Formula; Space group; Theory; Remark; Magnetization M [μB/atom]
orthorhombic Ni₄ScSi₃; No. 63; r2SCAN meta-GGA; -; 0.00
Ca2CoO4; Fddd; r2SCAN meta-GGA; -; 0.00
trigonal Zr₅O₃; No. 165; r2SCAN meta-GGA; -; 0.00
rhombohedral Ag₃Sc₂Sb₃; No. 166; r2SCAN+rVV10; -; 0.00
cubic Cu₃CoMg₂; No. 215; r2SCAN meta-GGA; the magnetic order is undecided; 0.00
monoclinic Sn₂Ge; No. 9; r2SCAN meta-GGA; -; 0.00
orthorhombic Al₂ScYO₆; No. 31; r2SCAN meta-GGA; -; 0.00
rhombohedral WGd₆O₁₂; No. 148; r2SCAN meta-GGA; -; 0.00
tetragonal MnCu₂GeO₄; No. 82; r2SCAN+U; the magnetic order is undecided; 0.62
trigonal OsNa₂F₇; No. 147; r2SCAN meta-GGA; the magnetic order is undecided; 0.00
orthorhombic ZrAgNSe; No. 59; r2SCAN meta-GGA; -; 0.00
trigonal Hf₂PNS; No. 156; r2SCAN+rVV10; -; 0.00
orthorhombic NiLu₂O₅; No. 55; r2SCAN+U; -; 0.00
Ni2RhIn3; Cmmm; r2SCAN meta-GGA; -; 0.00
cubic Pt₃Pa; No. 221; r2SCAN meta-GGA; -; 0.25
trigonal Mn₇Ca₆NaTe₁₄; No. 147; r2SCAN meta-GGA; -; 0.86
orthorhombic SnZr₆Si₂; No. 71; r2SCAN meta-GGA; -; 0.00
monoclinic Ag₂LiF₆; No. 15; HSEsol; -; 0.00
hexagonal titanium nitride (TiN); No. 194; r2SCAN meta-GGA; -; 0.00
SnSi6; Cmmm; r2SCAN meta-GGA; -; 0.00
rocksalt nickel oxide; -; r2SCAN meta-GGA; -; 0.00
tetragonal Co₂LuCaC₂; No. 115; r2SCAN meta-GGA; -; 0.00
triclinic ZrCuLaN₂; No. 2; r2SCAN meta-GGA; -; 0.00
orthorhombic Ta₄HgO₁₁; No. 46; HSEsol; -; 0.00
AuHfTiO5; P-1; HSE06 hybrid DFT; -; 0.00
tetragonal Pd₄Ni₂Te; No. 123; DFT (PBEsol); the magnetic order is undecided; 0.19
In2MoO6; P321; r2SCAN meta-GGA; -; 0.00
MoSi2O7; C2; r2SCAN meta-GGA; -; 0.00
trigonal ReCr₃O₈; No. 164; r2SCAN meta-GGA; the magnetic order is undecided; 0.00
rhombohedral Cu₄TiAs₂P₂; No. 166; r2SCAN+rVV10; -; 0.00
tetragonal Co₂Cu₄K₂S₅; No. 139; r2SCAN meta-GGA; the magnetic order is undecided; 0.00
Tl5PbSi3; P21/m; r2SCAN meta-GGA; -; 0.00